diffusion of the pair of substitutional Ge and a vacancy on Si sites along the Σ19 (331)[1-10] symmetric tilt grain boundary in diamond-cubic Si (charge 0) was studied in r2SCAN (remark: not checked against measurements; not relaxed in its magnetic state), where its migration barrier (along [1-10]) equals 1.51 eV, its migration barrier (along [11-6]) equals 1.98 eV, its migration barrier in the easiest direction minus the bulk's equals 0.99 eV and its migration barrier in the easiest direction minus the bulk's, plus the segregation energy equals -0.10 eV.

Within PBEsol, the Si adatom on Si-terminated W5Si3-type W5Si3(101) (top atoms shifted to the lowest form found in the cut's own cell) (remark: the same calculation in r2SCAN missed its lab check on pure metals' adatoms; a lower form of the defect may exist) is found to have a migration barrier (along [-1-11]) of 1.27 eV and an activation energy of diffusion, formation plus migration (along [-1-11], stoichiometric crystal at 300 °C) of 1.56 eV.

Within RPBE on r2SCAN geometries, Hf diffusing by the vacancy mechanism in copper dialuminide (space group I4/mcm) (on Al's site, paired with a vacancy of Al) (remark: not checked against measurements; activation energies built on it missed their lab check) is found to have a migration barrier (within the (110) plane) of 1.59 eV, a upper bound on the migration barrier (in all three dimensions) of 2.62 eV and a top of the highest hop in which the guest moves (above the lowest guest-vacancy pair) of 1.56 eV.

Al on Sc's site paired with one Sc vacancy in ScAl (space group Pm-3m) was studied in RPBE (remark: the same calculation in r2SCAN missed its lab check on diffusion in compounds), where its migration barrier equals 1.36 eV, its activation energy of diffusion, formation plus migration (stoichiometric crystal at 300 °C) equals 2.80 eV and its migration barrier counted from the lowest metastable state on its path equals 1.15 eV.

Mn migration by the interstitial mechanism in WN (space group Pm-3m) was studied in r2SCAN (remark: not checked against measurements; a lower path may be missing), where its migration barrier (in all three dimensions) equals 5.77 eV and its solution energy at the highest saddle (against bulk Mn) equals 5.65 eV.

Within r2SCAN, N_i diffusion in baddeleyite-type hafnium oxide (path: the lowest for long-range travel within one plane, charge +3) (remark: not checked against measurements) is found to have a migration barrier of 1.80 eV, a migration volume (positive if pressure raises the barrier) of 5.2 Å³, a slope of the migration barrier with tensile biaxial strain in the (001) plane of -68 meV/% and a slope of the migration barrier with tensile strain under uniaxial stress along [100] of -9 meV/%.

Cu diffusing by the vacancy mechanism in hafnium (space group P63/mmc) (on Hf's site, paired with a vacancy of Hf) was studied in PBEsol on r2SCAN geometries (remark: not checked against measurements), where its migration barrier (within the (001) plane) equals 0.75 eV, its upper bound on the migration barrier (in all three dimensions) equals 0.91 eV, its top of the highest hop in which the guest moves (above the lowest guest-vacancy pair) equals 0.75 eV and its solute-vacancy binding energy (positive if they attract) equals 0.03 eV.

Li migration by the vacancy mechanism in NiAl (space group Pm-3m) (on Al's site, paired with a vacancy of Al) was studied in r2SCAN (remark: not checked against measurements; an upper bound; activation energies built on it missed their lab check), where its migration barrier (in all three dimensions) equals 2.19 eV and its top of the highest hop in which the guest moves (above the lowest guest-vacancy pair) equals 1.62 eV.